{"compound": "H diffusion along the Σ5(210)[001] symmetric tilt GB in bcc W", "method": "r2SCAN meta-GGA", "remark": "this method missed its lab check", "ΔE_seg (reference: most stable solute site in bulk W, negative = segregation favored) [eV]": -1.02}